Calculated properties

## the gas-phase dissociative ionization e⁻ + NbO(NH2)2 → NbO(NH2)⁺ + NH2 + 2 e⁻
PBE0-D3(BJ)//ωB97X-D3(BJ) results
remark: not checked against measurements
thermochemical threshold energy at 0 K: 11.29 eV